monoclinic Ta$_{3}$Nb$_{3}$As$_{3}$Sb$_{2}$P (space group No. 5), under biaxial strain of -2.25% in the (001) plane / DFT (PBEsol) / lowest optical phonon at the zone centre (negative if imaginary) 84.38 cm⁻¹
Cu3AsSe4 (space group P-43m), at 1 GPa / DFT-LDA / lowest optical phonon at the zone centre (negative if imaginary) 57.90 cm⁻¹